1. rhombohedral Al$_3$NO$_3$ (space group R$\bar{3}$m, no. 166), $\mathrm{C_{N}}$, 1 in every 4 substituted: DFT (r2SCAN) total magnetic moment per cell 1 μB, largest atomic spin magnetic moment 0.388 μB
2. cubic Sn (1 1 0) (space group Fm$\bar{3}$m, no. 225), thickness t = 8.4 Å: DFT (r2SCAN) density of states within about 0.2 eV of the Fermi energy 0.613 states/eV per atom
3. Al$_3$Ga$_2$InTe$_6$, neutral $\mathrm{V_{Te}}$ (next to 3 Al) in a sheet, supercell of 36 atoms: DFT (PBE) (remark: doubtful) electron affinity (EA) 4.35 eV
4. InGaPSb (space group R3m): DFT (r2SCAN) density of states within about 0.4 eV of the Fermi energy 0.122 states/eV per atom